Computed values

In4Sb3N in P-43m, cubic by PET-OMAD-S (machine-learned potential) → InSb–InN mixing energy (F-43m endmembers as reference) 157.0 meV per atom